Simulation summary

Formula; Case; Method; Remark; net Bader charge of the reacting Mo atom at the TS [e]; net Bader charge of the reacting F atom at the TS [e]
W (110), bare; "reaction MoF6 → MoF5* + F* at a full inhibitor layer of aniline (bound by aniline → C6H6N* + ½ H2; 2.7 per nm²), less one molecule per cell,, 1.48 nm² surface unit cell"; r2SCAN+rVV10; an unconfirmed saddle; 2.02; -0.75